Calculated properties

reaction Ru(C6H6)(tmm)* → Ru(CH2C(CH)CH2)(C6H6)* + H* on Ru(0001) precovered with 12.6 O per nm², 1.59 nm² cell, tmm: trimethylenemethane; optB88-vdW//rev-vdW-DF2 (remark: the same calculation in rev-vdW-DF2 missed its lab check on clean surfaces' barriers; the barrier may be too low, as DFT didn't follow the whole path; it binds differently on the clean surface; the clean surface's cell may differ in width); change in apparent activation energy relative to the clean surface, both measured from the gas phase 1.05 eV
reaction MoH2Cp2* → MoH2(Cp)* + (Cp)* on Mo(110) precovered with 1.7 (Cp) per nm², supercell area of 1.75 nm²; optB88-vdW//rev-vdW-DF2 (remark: the same calculation in rev-vdW-DF2 missed its lab check on clean surfaces' barriers; the barrier may be far too high, as the path may not begin at the reactant's lowest pose; the clean surface was searched harder than the layer; the clean surface's value is doubtful); change in apparent activation energy relative to the clean surface, both measured from the gas phase 1.11 eV